First-principles data

[r2SCAN+rVV10] Tl₂Ag₂SnTe₄ (space group Fmm2): theoretical direct band gap with SOC = 0.58 eV
[r2SCAN+rVV10] Sb₂Br₉ (space group P3̄m1): ⟨V_Bader⟩(Sb) = 16.9 Å³, ⟨V_Bader⟩(Br) = 38.1 Å³
[r2SCAN] Y2RhAu (space group P4/mmm): plasma frequency = 6.04 eV, rms electron group velocity at EF = 7.59 ×10⁵ m/s, ρλ = 10.5 ×10⁻¹⁶ Ω m², minimum plasma energy ħω_p = 6.01 eV, maximum plasma frequency = 6.05 eV, product of bulk resistivity and mean free path (ρ0λ) along the optimal axis = 10.3 ×10⁻¹⁶ Ω m²
[r2SCAN+rVV10] MgPuBr₄ (space group P2/m): formation energy per atom = -1.72 eV atom⁻¹
[r2SCAN+rVV10] ZnAs2O4 (space group P21/c): density of states effective mass of holes = 6.6 mₑ, valence band effective density of states Nv at 300 K = 4.3e+20 cm⁻³, valence-band separation Ev1 − Ev2 = 0.00 eV
[r2SCAN+rVV10] BaLuAgSe2S (space group Cmcm): electric field gradient (EFG) Vzz at sulfur nuclei = -2.84 ×10²¹ V/m², quadrupole asymmetry parameter for sulfur = 0.70, magnitude of CQ(S) = 4.76 MHz, highest-frequency S NQR line = 2.57 MHz
[r2SCAN] BaHf₄(PO₄)₆ (space group R3̄): occupation n_5p per Ba atom = 6.0, DOS-weighted average of E − E_VBM over occupied Ba 5p states = -10.44 eV, occupation n_5d per Hf atom = 1.7, DOS-weighted average of E − E_VBM over occupied Hf 5d states = -3.80 eV, occupation n_3p per P atom = 1.0, DOS-weighted average of E − E_VBM over occupied P 3p states = -4.92 eV
[HSE06] AgCd₃Zr₃F₂₀ (space group P6₃/m): theoretical smallest direct gap = 2.85 eV
[r2SCAN] CaMg₂Ti₂O₇ (space group Imm2): formation energy relative to the convex hull = 67 meV atom⁻¹, cohesive energy = 6.11 eV atom⁻¹, mass per unit volume = 3.73 g/cm³
[r2SCAN] Ca₃CuAl₃Si₂ (space group P6̄2m): average QTAIM charge of Ca = 1.32 e, average QTAIM charge of Cu = -1.53 e, average QTAIM charge of Al = 0.65 e, average QTAIM charge of Si = -2.18 e
[r2SCAN] Ti₂Sn (space group Cmcm): average QTAIM charge of Ti = 0.76 e, average QTAIM charge of Sn = -1.52 e
[r2SCAN+rVV10] Cr₂USe₆ (space group C2/m): electric field gradient (EFG) Vzz at chromium nuclei = 1.26 ×10²¹ V/m², quadrupole asymmetry parameter for chromium = 0.22, magnitude of CQ(Cr) = 4.58 MHz, highest-frequency Cr NQR line = 2.31 MHz